DFT results

[DFT-HSE06] TiAl₂Si (I-4m2) (remark: doubtful: it includes the strain energy of another functional's geometry): enthalpy of formation = -0.44 eV per atom